Computed values

## bare Cu(111), inhibitor layer of tris(dimethylamino)(methyl)silane (bound by SiMe(NMe2)3 → SiC7H20N3* + ½ H2), 1.48 nm² cell
r2SCAN+rVV10 results
remark: this method missed its lab check on layers' densities and losses; this layer may not form
reaction energy per added molecule from 0 to 0.7 per nm²: -0.23 eV
reaction energy per added molecule from 0.7 to 1.3 per nm²: -0.26 eV